Calculated properties

formula; space group; case; theory; remark; lowest plasmon energy for the most conductive or the average polarisation [eV]
Pd₄SiTe; #123; -; r²SCAN, for the best-conducting or the mean polarisation; -; 15.60
Y₂Cu₂In intermetallic; #127; -; r²SCAN, for the best-conducting or the mean polarisation; -; 13.09
Li₆Pt₇Al₁₆ intermetallic; #166; -; r²SCAN, for the best-conducting or the mean polarisation; above a zero of ε1 at 2.32 eV that is too damped to count; 19.40
MgNiB (magnesium nickel boride); #62; wavelength: 250, thickness: 10; PBEsol, for the best-conducting or the mean polarisation; above a zero of ε1 at 2.80 eV that is too damped to count; 9.70